A Ga atom (bonded to 4 O; 2.90 Å from the defect) at interstitial H (charge +1; as a hydroxyl; nearest metals Ga at 2.3 Å, Ga at 2.4 Å, Ga at 2.7 Å, Ga at 2.9 Å and Ga at 3.1 Å) in amorphous GaZnO_x (Ga/Zn = 5/1) was studied in r2SCAN meta-GGA (remark: not checked against measurements; a learned potential made the glass; without the cell's charged background, about 0.2 eV higher per unit of positive charge; with the core hole its sign may differ), where its initial-state Ga 1s binding-energy shift (relative to its element's mean in the defect-free film) equals 0.24 eV and its initial-state Ga 1s binding-energy shift (relative to the same atom without the defect) equals 0.10 eV. Within DD-PBE0 on HSE06 geometries, a defect pair of a chromium interstitial defect and gold on a lattice site in diamond cubic Si (charge -1, spin 2, about Cs symmetry, nucleus: Si with 4 Si at 2.32 to 2.44 Å and 1 Cr at 2.49 Å, 2.49 Å from the atom with the most spin, mean of 2 alike) (remark: sensitive to the k-mesh; the isotropic part lacks core polarization) is found to have an isotropic ²⁹Si hyperfine coupling a of 8.00 MHz and an axial ²⁹Si hyperfine coupling b (A∥ = a + 2b) of 1.43 MHz.